compound; space group; case; functional; remark; result
hydroxylated monoclinic HfO2(-111) surface (2.3 terminal OH/nm², 2.3 bridging OH/nm²); -; Mg atom (bonded to 6 C, and to 2 O of the surface) of intact adsorbed MgCp2, adsorption density 0.76 nm⁻²; HSE06 ΔSCF on r2SCAN+rVV10 geometries; "not checked against measurements; partly dissociated, with a bond stretched by over 18%"; core-level Mg 2p3/2 binding-energy shift (relative to Mg bonded to 10 C in gaseous MgCp2) -1.20 eV
gas-phase ligand exchange SiH3N(CH3)2 + AlH(CH3)2 → SiH4 + Al(N(CH3)2)(CH3)2; -; -; ωB97M-V//ωB97X-D3(BJ); -; "Eckart tunneling correction factor for the highest transition state at 100 °C 1; Eckart tunneling correction factor for the highest transition state at 200 °C 1; Eckart tunneling correction factor for the highest transition state at 300 °C 1; Eckart tunneling correction factor for the highest transition state at 400 °C 1"
amorphous SiO2 surface with an OH density of 4.1 nm⁻²; -; "(ethylcyclopentadienyl)(pyrrolyl)ruthenium adsorbed on a full inhibitor layer of bis(dimethylamino)dimethylsilane (bound by SiMe2(NMe2)2 + H* → SiC4H12N* + C2H7N; 2.1 per nm²), 1.45 nm² periodic slab model"; HSE06-D3(BJ)//r2SCAN+rVV10; "not checked against measurements; one patch of a glass that a learned potential made; the slab has a lower form"; energy change on adsorption of the intact molecule (negative if bound) -0.73 eV
NiSi; Pnma; free-standing 0.84 nm thick (001) film, 12 atomic layers, both faces Si-terminated and cut 0.59 Å above the next Ni layer, with 5.9 O atoms/nm² adsorbed in an ordered layer on the top face; RPBE on rescaled r2SCAN geometries; this method missed its lab check on elements' work functions; (Φ_top + Φ_bottom)/2 4.82 eV
Sn at the Σ5 (210)[001] symmetric tilt grain boundary in bcc Mo; -; 1.13 solute atoms per nm²; PBEsol; the same calculation in r2SCAN missed its lab check; energy change on moving the solute from its most stable bulk Mo site to the most stable segregation site (negative if bound) -0.86 eV
the reaction TiH(NH)F* → Ti(NH)F* + H* on N/Ti-terminated TiN(100); -; -; rev-vdW-DF2; -; "dTS(Ti-H), breaking bond 3.51 Å; imaginary frequency of the transition state (magnitude, rigid slab) 251 1/cm; net QTAIM charge on the adsorbate in the transition state -0.79 e; ZPE correction to the forward barrier -0.08 eV"
C(CH2CH3)(O)CHCHCHCH ring adsorbed on Rh(211); -; -; rev-vdW-DF2; -; "adsorbate net charge from Bader charge analysis -0.55 e; work function change upon adsorption at one adsorbate per 1.07 nm² -0.71 eV; maximum harmonic vibrational wavenumber of the adsorbate 3076 1/cm"
CH3C(C)CHC(CH3)CHO* dissociation to CH3C(C)CC(CH3)CHO* + H* at the (10-11) surface of ruthenium; -; -; rev-vdW-DF2; this method missed its lab check; transition-state energy relative to the adsorbed reactant 0.66 eV
amorphous InGaZnO4 quenched at 270 K/ps; -; Ga atom (bonded to 4 O at 1.77 to 1.89 Å), no defects, quench #3; r2SCAN; "such values missed their lab check; a learned potential made the glass"; "gallium-71 quadrupolar coupling C_Q -23.7 MHz; asymmetry parameter η of the electric field gradient tensor 0.39"
clean Cu(111); -; reaction SiH3(NSi2H6) → SiH2(NSi2H6)* + H*, 0.88 nm² periodic slab model; rev-vdW-DF2//r2SCAN+rVV10; r2SCAN+rVV10 missed its lab check on barriers; "activation energy Ea referenced to the adsorbed state 0.05 eV; transition-state energy relative to the separated reactants -0.53 eV"
Mo(NH2)I/β-Mo2N(001) (mixed Mo/N termination); -; -; rev-vdW-DF2; "this method missed its lab check; the program warned about an electronic state"; formation energy taking Mo(s), HI(g), NH3(g) and H2(g) as the reference states -2.30 eV
subsurface interstitial H under the Co/Si-terminated CoSi2(110) surface; -; 1.2 H atoms/nm², most stable site 2.15 to 4.3 Å deep; rev-vdW-DF2; this method missed its lab check on pure metals; "hydrogen absorption energy E_abs referenced to gas-phase 1/2 H2 (negative values are exothermic) 0.79 eV; energy difference ΔE with respect to H at the surface adsorption site 1.04 eV"
amorphous Al2O3 with 7.2 OH per nm²; -; "reaction O-[C3H9Si]* + WCl5 → O-WCl4* + [C3H9Si]Cl at a full inhibitor layer of (dimethylamino)trimethylsilane (bound by SiMe3(NMe2) + H* → SiC3H9* + C2H7N; 2.7 per nm²), 1.11 nm² cell, gas at 10 Pa"; transition-state theory on HSE06-D3(BJ)//r2SCAN+rVV10; "not checked against measurements; one patch of a glass that a learned potential made; the slab has a lower form; with estimated vibrations"; "log10 of net reaction events per site per second at 250 °C, disregarding competing reactions -6.7; log10 of net reaction events per site per second at 400 °C, disregarding competing reactions -5.6; log10 of net reaction events per site per second at 550 °C, disregarding competing reactions -4.9"
surface step TaCl5* + AlI3* → AlClI3* + TaCl4* on the aluminum-terminated (110) face of Al3Ta; -; -; harmonic transition-state theory on optB88-vdW//rev-vdW-DF2; "the same calculation in rev-vdW-DF2 missed its lab check on barriers; the path may rise further; a much lower path may exist; only an estimate, as no saddle converged; further bonds break past the saddle"; "base-10 logarithm of the per-site forward rate constant in s⁻¹ at 200 °C and unit coverages -0.8; base-10 logarithm of the per-site forward rate constant in s⁻¹ at 300 °C and unit coverages 1.6; base-10 logarithm of the per-site forward rate constant in s⁻¹ at 400 °C and unit coverages 3.3"
the gas-phase dissociative electron attachment e⁻ + CF3CF2CH3 → C2F5⁻ + CH3; -; parent molecule: 1,1,1,2,2-pentafluoropropane; B2GP-PLYP-D3(BJ)//ωB97X-D3(BJ); not checked against measurements; thermochemical threshold at 0 K 2.34 eV
otherwise H-terminated Ge(110); -; reaction Ge2H6(g) → GeH3* + GeH3* (dissociative adsorption) at two bonded surface atoms (bare Ge and bare Ge), 1.36 nm² simulation cell; transition-state theory on HSE06-D3(BJ)//r2SCAN+rVV10 with a ωB97M-V cluster correction; r2SCAN+rVV10 missed its lab check on barriers; "log10 of the reaction rate per free site in s⁻¹ from the gas at 1 Torr and 300 °C -2.4; log10 of the reaction rate per free site in s⁻¹ from the gas at 1 Torr and 400 °C -1.8; log10 of the reaction rate per free site in s⁻¹ from the gas at 1 Torr and 500 °C -1.3; log10 k_ads→TS (k in s⁻¹) at 300 °C 4.3; log10 k_ads→TS (k in s⁻¹) at 400 °C 5.5; log10 k_ads→TS (k in s⁻¹) at 500 °C 6.4"
beta-silicon nitride; P63/m, no. 176; Fe substitutional on Si, charge 0, spin 2, about Cs symmetry, nucleus: N with 3 Si at 1.73 to 1.74 Å, 4.45 Å from the atom with the most spin; HSE06; the ground state is unsure; "isotropic ¹⁴N hfcc -0.48 MHz; dipolar hyperfine coupling T of ¹⁴N (A∥ = A_iso + 2T) -0.33 MHz; e²Qq/h (¹⁴N) -2.17 MHz; ηQ 0.07; site spin magnetisation (Voronoi-cell integration) -0.025 electrons; l = 0 projected spin population in the atom's PAW sphere -0.001 electrons"
gas-phase InCl2(OSiH3) fragmenting into InCl(OSiH3) and atomic chlorine; -; -; r2SCAN-D4//ωB97X-D3(BJ); not checked against measurements; bond dissociation energy D_0 3.60 eV
B2 nickel monoaluminide; Pm-3m, no. 221; Co substitutional on Al; RPBE; not checked against measurements; isotropic elastic dipole (positive for lattice expansion) -2.2 eV
RhSi; P213; randomly placed Rh atoms on Si sites, 6.2 per 100 lattice sites, or 12% of the Si sites, atoms at rest, averaged over directions; PBEsol + Kubo-Greenwood; "not checked against measurements; may be somewhat high, as the method gives the perfect crystal a resistivity too; the host has few or slow carriers, so it may be off severalfold"; "residual electrical resistivity 184 μΩ·cm; specific residual resistivity of the defects ρ0/c 29 μΩ cm per % of sites"
polar orthorhombic Hf0.5Zr0.5O2 (space group 29) with cation-site Pb at 6.25% and compensating O vacancies on 3.12% of the O sublattice; -; fully relaxed Hf15Zr15Pb2O62 supercell, one special quasi-random structure; HSE06; not checked against measurements; "a lattice parameter 5.291 Å; b-axis lattice constant 5.041 Å; c-axis length 5.110 Å"
In-Ga-Zn oxide (amorphous, 2:2:1 metal atomic ratio); -; "In atom (bonded to 6 O; to 5 O without the defect; 2.90 Å from the defect) at interstitial H (charge -1; as a hydroxyl; nearest metals Zn at 2.4 Å, Zn at 2.5 Å, In at 2.8 Å, In at 2.9 Å and In at 2.9 Å)"; r2SCAN; "not checked against measurements; a learned potential made the glass; metals trap two of the electrons, and in HSE06 such forms are almost never as stable as charge +1; includes a lasting rearrangement of the glass; without the cell's charged background, about 0.2 eV higher per unit of positive charge; with the core hole its sign may differ"; "initial-state In 1s core-level binding energy shift relative to the In average in the defect-free film 0.44 eV; In 1s BE shift (initial state only, same atom, defective minus pristine) -0.10 eV"
In-Ga-Zn oxide (amorphous, 4:1:1 metal atomic ratio); -; O atom (bonded to 3 In and 1 Ga at 1.98 to 2.43 Å), no defects, quench #3; r2SCAN; "such values missed their lab check; a learned potential made the glass; the sign means little, as η is near 1"; "¹⁷O C_Q -1.47 MHz; asymmetry parameter η of the electric field gradient tensor 0.92"
cobalt monosilicide; P213, no. 198; C randomly substituted for Si, 6.2 defects per 100 lattice sites, i.e. 12% of the Si sublattice; PBEsol; -; "d_min(C–C) 2.71 Å; closest C···Si contact 2.37 Å; closest C···Co contact 1.88 Å; d_min(Si–Si) 2.57 Å; closest Si···Co contact 2.18 Å; d_min(Co–Co) 2.37 Å"